First-principles data

r2SCAN gives BiTe4V in P-6m2 (on the lattice of BiTaTe4) a net magnetic moment μ of 0.19 Bohr magnetons per atom.
PBEsol gives Ga3Al2N2Sb3 in Cm an E_f of -0.18 eV atom⁻¹.
r2SCAN predicts that K6ZnSe4 in P63mc (+0.75% biaxial strain in the (0001) plane) has a reciprocal of the direction-averaged inverse hole effective mass of 1.118 m_0, a strain energy per atom of 0.404 meV atom⁻¹ and a mean biaxial stress (tension positive) of 0.300 GPa.
PBEsol gives WTiSi2 in Pmc21 (-0.75% uniaxial strain along [010]) an electronic density of states near the Fermi level (within about 0.2 eV) of 0.700 states/eV per atom, a strain energy per atom of 0.976 meV atom⁻¹ and a stress along the uniaxial loading direction (positive for tension) of -2.857 GPa.
LDA predicts that germanium selenide (GeSe) in F-43m has an E_f of 0.12 eV atom⁻¹. In experiments on GeSe (Pnma), the formation enthalpy is -50.3 kJ/mol (298.15 K).
r2SCAN gives aluminum tantalate (AlTaO4) in Cmmm (at 9 GPa) (remark: without LO-TO splitting) a highest phonon wavenumber at q = 0 (without LO–TO splitting) of 903 cm^-1.
PET-OMat-S (machine-learned potential) predicts that GePbCSn in P3m1 has an E_f of 0.73 eV atom⁻¹.
PET-OMat-S (machine-learned potential) predicts that NaCl-type lithium bromide (+1.8% shear strain between [001] and [110]) has a frequency of the lowest Γ-point optical mode (negative values denote imaginary frequencies) of 141.5 cm^-1.